DFT results

clean W(110) surface, reaction HfCp(NMe2)3 → C11H22HfN3* + H* (by C-H scission; HfCp(NMe2)3 = (cyclopentadienyl)tris(dimethylamido)hafnium) at a full inhibitor layer of hexafluoroacetylacetone (enol) (bound by Hhfac → C5HO2F6* + ½ H2; 2.0 per nm²), 1.48 nm² cell by r2SCAN+rVV10 => d(C–H) of the reacting pair at the TS 1.60 Å, d(H–W) of the reacting pair at the TS 1.86 Å, d(C–W) of the reacting pair at the TS 2.50 Å